Simulation summary

- H-passivated Si(001)-(2×1) with rebonded SB step edges, reaction Si3H8(g) + H* → SiH3* + Si2H6(g) (exchange with a surface group; the molecule's Si atom gives one of its own H atoms to the leaving group, and takes the surface's) at a surface Si atom that is rebonded to a step, A = 4.73 nm² per surface cell: r2SCAN+rVV10 length of the new Si-Si bond in the product 2.34 Å, length of the new Si-H bond in the product 1.49 Å